## MnCaO₂ (space group Pmmn, orthorhombic)
r2SCAN+U results
net magnetic moment: 0.00 μB/atom

## RhSrF₆ (space group P1̄, triclinic)
r2SCAN results
net magnetic moment: 0.12 μB/atom

## CrAlLi₄O₆ (space group C2, monoclinic)
r2SCAN+U results
net magnetic moment: 0.08 μB/atom

## Pt₄Sc₄La₅ (space group I4/m, tetragonal)
r2SCAN results
net magnetic moment: 0.00 μB/atom

## SrPdAsO6 (space group P312)
r2SCAN results
net magnetic moment: 0.11 μB/atom

## Fe5Ni6Cu (space group Cmmm)
r2SCAN results
net magnetic moment: 1.57 μB/atom

## Cs2AgPuCl6 (space group Fm-3m)
r2SCAN+U results
net magnetic moment: 0.50 μB/atom

## CoCaP₂O₇ (space group P1̄, triclinic)
r2SCAN+U results
net magnetic moment: 0.00 μB/atom

## Ca2Y (space group Cmcm)
r2SCAN results
net magnetic moment: 0.00 μB/atom

## NiSbF (space group Pmmn, orthorhombic)
r2SCAN results
net magnetic moment: 0.06 μB/atom

## FeIrS4 (space group P21/c)
r2SCAN results
net magnetic moment: 0.07 μB/atom

## Au₄Sr₈Ba (space group C2/m, monoclinic)
r2SCAN results
net magnetic moment: 0.03 μB/atom

## C18H16CuNa2O16 (space group P-1)
r2SCAN+rVV10 results
net magnetic moment: 0.02 μB/atom

## RbKIrF6 (space group P312)
r2SCAN results
net magnetic moment: 0.00 μB/atom

## HfGdN₂ (space group R3̄m, rhombohedral)
r2SCAN results
net magnetic moment: 0.00 μB/atom

## AuNi₂Mn (space group I4/mmm, tetragonal)
r2SCAN results
net magnetic moment: 1.21 μB/atom

## Ga₂Co (space group P4/mmm, tetragonal)
r2SCAN results
net magnetic moment: 0.02 μB/atom

## TiInI₄ (space group C2/m, monoclinic)
r2SCAN+U+rVV10 results
net magnetic moment: 0.00 μB/atom

## Pt₂Co (space group I4/mmm, tetragonal)
r2SCAN results
net magnetic moment: 0.92 μB/atom

## Ag₅B₂F₁₂ (space group P1̄, triclinic)
r2SCAN results
net magnetic moment: 0.00 μB/atom

## AlAu₁₄Mn (space group P4/mmm, tetragonal)
r2SCAN results
net magnetic moment: 0.00 μB/atom

## NiCuSrF₆ (space group C2, monoclinic)
r2SCAN+U results
net magnetic moment: 0.00 μB/atom

## wolframite-type MoMnO₄ (space group P2/c, monoclinic)
r2SCAN+U results
net magnetic moment: 0.00 μB/atom

## Sr3LaMn2W2O12 (space group P21)
r2SCAN+U results
net magnetic moment: 0.00 μB/atom